* GdPt2Zn in Fm-3m, No. 225: PBE net magnetic moment 0.0 μB/atom
* SrLa2I6 in Fmmm, No. 69: r2SCAN+rVV10 density 5.61 g/cm³, energy above competing phases 72 meV/atom, cohesive energy 3.80 eV/atom, states at Fermi level 0.19 per eV per atom
* MgNi2Se4 in C2/m, No. 12: r2SCAN+rVV10 (remark: the magnetic order is undecided) largest atomic moment 0.88 μB, magnetisation 0.17 T, size of the spin polarisation at Fermi level 100 %, lead of parallel spins over the best other order 2.7 meV per magnetic atom
* KAuO2 in Pmmm: HSE06 computed least direct gap 3.41 eV
* WOs2Rh2 in Cmcm, No. 63: r2SCAN shear modulus 198 GPa, Young's modulus 501 GPa
* Hg3S2Cl2 in F222, No. 22: r2SCAN formation energy -0.5 eV/atom
* CsFeMo2O8 in P-3m1, No. 164: r2SCAN+U volume 19 Å³/atom
* ferberite (FeWO4) in P2/c: r2SCAN+U density 7.45 g/cm³; vs lab value: density = 7.5 g/cm³ (ferberite, specific gravity)